Q: What does SevenNet-0+D3(BJ) (machine-learned potential) give for a neutral Zn vacancy in MgCd2ZnTe4 (Pmm2) (32-atom cell, from the pure elements)?
A: The formation energy is 1.29 eV.